compound	symmetry	case	functional	result
hexagonal Al<sub>3</sub>PAs<sub>2</sub>	P6<sub>3</sub>mc	-	HSE06	lattice constant a 3.961 Å; c-axis lattice parameter 19.52 Å; density ρ 3.278 g/cm3; mean nearest-neighbor separation 2.415 Å; shortest nearest-neighbor distance 2.381 Å
cubic ZrMnRh<sub>2</sub>	Fm-3m	(110) facet, 8.9 Å thick film	SevenNet-0 (machine-learned potential)	surface energy σ 1.4 J m⁻²